Computed values

With r2SCAN meta-GGA, we obtain for CdCu<sub>2</sub>SiS<sub>4</sub> [Pmn2<sub>1</sub>, no. 31] a density of 4.30 g/cm³, an energy above competing phases of -17 meV/atom and a cohesive energy of 3.81 eV/atom. When CdCu2SiS4 (Pmn21) is measured, the density is 4.27 g/cm³ (orthorhombic, X-ray density). Calculations on NaV<sub>2</sub>Mo<sub>2</sub>O<sub>12</sub>As [P-1, no. 2] with r2SCAN+rVV10 yield a density of 3.69 g/cm³, an energy above competing phases of 60 meV/atom and a cohesive energy of 5.51 eV/atom. Calculations on ScAl2Se4 [R-3m] with vdW-DF-cx yield a density of 4.14 g/cm³, an energy above competing phases of 92 meV/atom and a states at Fermi level of 0.39 per eV per atom. Calculations on AlMnZr [Imma, no. 74] with r2SCAN meta-GGA yield a density of 5.51 g/cm³, an energy above competing phases of 26 meV/atom, a cohesive energy of 4.59 eV/atom and a states at Fermi level of 0.68 per eV per atom. Calculations on VTi<sub>3</sub>O<sub>6</sub> [Pc, no. 7] with r2SCAN meta-GGA yield a density of 4.70 g/cm³, an energy above competing phases of 10 meV/atom, a cohesive energy of 6.64 eV/atom and a states at Fermi level of 0.21 per eV per atom. With r2SCAN+U, we obtain for alpha-VNaO<sub>3</sub> a density of 2.92 g/cm³ and an energy above competing phases of -44 meV/atom. Measurements on it find a density of 2.91 g/cm³ (α, monoclinic, single crystal, calculated from measured cell, X-ray density). With r2SCAN+D4, we obtain for ikunolite (Bi<sub>4</sub>S<sub>3</sub>) [R-3m, no. 166] a density of 7.66 g/cm³, an energy above competing phases of 41 meV/atom and a states at Fermi level of 0.12 per eV per atom. In experiments on it, the density is 7.97 g/cm³ (ikunolite, natural mineral, about 8% of S replaced by Se, X-ray cell). Calculations on Cu<sub>4</sub>V<sub>5</sub> [Fmmm, no. 69] with r2SCAN meta-GGA yield a density of 7.54 g/cm³, a cohesive energy of 4.31 eV/atom and a states at Fermi level of 0.872 per eV per atom. Calculations on In<sub>2</sub>Na<sub>2</sub>SiSe<sub>6</sub> [Cc, no. 9] with r2SCAN+rVV10 yield a density of 4.20 g/cm³, an energy above competing phases of -12 meV/atom and a cohesive energy of 3.48 eV/atom. With r2SCAN meta-GGA, we obtain for Mo<sub>24</sub>Se<sub>31</sub> [R3, no. 146] a density of 6.33 g/cm³, an energy above competing phases of 66 meV/atom, a cohesive energy of 4.45 eV/atom and a states at Fermi level of 0.53 per eV per atom. With r2SCAN meta-GGA, we obtain for H<sub>8</sub>Si<sub>9</sub>C<sub>4</sub>O<sub>15</sub>F<sub>6</sub> [P1, no. 1] a density of 1.81 g/cm³, an energy above competing phases of 25 meV/atom and a cohesive energy of 5.57 eV/atom. With r2SCAN+rVV10, we obtain for Ba<sub>3</sub>Na<sub>4</sub>K<sub>2</sub>O<sub>6</sub> [P-3m1, no. 164] a density of 4.15 g/cm³, an energy above competing phases of 25 meV/atom and a cohesive energy of 3.91 eV/atom. Calculations on InSbO<sub>2</sub>F<sub>4</sub> [P2/c, no. 13] with r2SCAN+rVV10 yield a density of 5.60 g/cm³, an energy above competing phases of 40 meV/atom and a cohesive energy of 4.11 eV/atom. With r2SCAN meta-GGA, we obtain for Ir<sub>2</sub>Sr<sub>5</sub>O<sub>9</sub> [P321, no. 150] a density of 6.95 g/cm³, an energy above competing phases of 22 meV/atom and a cohesive energy of 5.33 eV/atom. With r2SCAN meta-GGA, we obtain for LuGa3 [P63/mmc] a density of 8.77 g/cm³, an energy above competing phases of 14 meV/atom, a cohesive energy of 3.70 eV/atom and a states at Fermi level of 0.26 per eV per atom. Calculations on SrAl2ThO6 [P4/nbm] with r2SCAN meta-GGA yield a density of 7.23 g/cm³, an energy above competing phases of 29 meV/atom and a cohesive energy of 6.75 eV/atom. Calculations on SnPdTe [R3, no. 146] with r2SCAN meta-GGA yield a density of 8.26 g/cm³, an energy above competing phases of 22 meV/atom, a cohesive energy of 3.62 eV/atom and a states at Fermi level of 0.15 per eV per atom. Calculations on Cu<sub>2</sub>SiSe<sub>3</sub> [Cc, no. 9] with r2SCAN+rVV10 yield a density of 5.32 g/cm³, an energy above competing phases of 17 meV/atom and a cohesive energy of 3.87 eV/atom. As measured, it has a density of 5.237 g/cm³ (β, monoclinic, X-ray density). With r2SCAN meta-GGA, we obtain for RbZn3GaS5 [C2/c] a density of 3.79 g/cm³, an energy above competing phases of 0 meV/atom and a cohesive energy of 3.37 eV/atom. With r2SCAN meta-GGA, we obtain for In<sub>3</sub>Hf<sub>5</sub> [P6<sub>3</sub>/mcm, no. 193] a density of 11.62 g/cm³, an energy above competing phases of 35 meV/atom, a cohesive energy of 5.07 eV/atom and a states at Fermi level of 0.87 per eV per atom. Calculations on Au<sub>11</sub>PdZr<sub>33</sub>C<sub>30</sub> [P-3, no. 147] with r2SCAN meta-GGA yield a density of 8.79 g/cm³, an energy above competing phases of 46 meV/atom, a cohesive energy of 6.96 eV/atom and a states at Fermi level of 0.38 per eV per atom. Calculations on CaRuO4 [Pbcn] with r2SCAN meta-GGA yield a density of 4.32 g/cm³, an energy above competing phases of 3 meV/atom and a cohesive energy of 5.11 eV/atom. With r2SCAN meta-GGA, we obtain for Ca<sub>5</sub>TeS<sub>4</sub> [R-3m, no. 166] a density of 3.06 g/cm³, an energy above competing phases of 34 meV/atom and a cohesive energy of 4.77 eV/atom. Calculations on Hf<sub>6</sub>TeO<sub>14</sub> [P-1, no. 2] with r2SCAN meta-GGA yield a density of 9.29 g/cm³, an energy above competing phases of 41 meV/atom and a cohesive energy of 7.19 eV/atom. Calculations on CoVO4 [Cmcm] with r2SCAN meta-GGA yield a density of 4.55 g/cm³, an energy above competing phases of 23 meV/atom and a cohesive energy of 5.44 eV/atom. With OFR2, we obtain for L10 GaMn a density of 7.97 g/cm³ and a states at Fermi level of 0.42 per eV per atom. Calculations on CrIrAu [P4/nmm] with r2SCAN meta-GGA yield a density of 16.18 g/cm³, an energy above competing phases of 97 meV/atom, a cohesive energy of 4.76 eV/atom and a states at Fermi level of 0.78 per eV per atom. Calculations on Mo<sub>3</sub>Hg<sub>2</sub>I<sub>7</sub>Br [P-1, no. 2] with r2SCAN+rVV10 yield a density of 6.33 g/cm³, an energy above competing phases of 10 meV/atom and a cohesive energy of 2.82 eV/atom. With r2SCAN+rVV10, we obtain for CsAg2I3 [Cmcm] a density of 5.61 g/cm³ and a cohesive energy of 2.68 eV/atom. With r2SCAN+rVV10, we obtain for SnLa<sub>6</sub>Te<sub>7</sub> [P2<sub>1</sub>, no. 4] a density of 6.78 g/cm³, an energy above competing phases of -13 meV/atom and a cohesive energy of 5.09 eV/atom. With r2SCAN meta-GGA, we obtain for ReMo<sub>2</sub>Ca<sub>2</sub>TlO<sub>12</sub> [I4<sub>1</sub>/a, no. 88] a density of 5.51 g/cm³, an energy above competing phases of 40 meV/atom and a cohesive energy of 5.64 eV/atom. Calculations on AlRh<sub>2</sub>Fe<sub>3</sub> [Cmmm, no. 65] with r2SCAN meta-GGA yield a density of 8.60 g/cm³, a cohesive energy of 5.13 eV/atom and a states at Fermi level of 0.343 per eV per atom.